{"compound": "cubic perovskite SrTiO3", "system": "+2.4% biaxial strain parallel to (001), zero out-of-plane strain", "method": "DFT-PBE", "lowest zone-center optical phonon frequency (negative if imaginary) [cm^-1]": -240.4, "mean clamped-ion dielectric constant": 6.451, "measured": "unstrained SrTiO3 (perovskite, Pm-3m): electronic permittivity = 5.2"}
{"compound": "GeSi2N4", "space_group": "R3m", "method": "DFT-PBE", "lowest zone-center optical phonon frequency (negative if imaginary) [cm^-1]": 213.7, "mean clamped-ion dielectric constant": 5.827}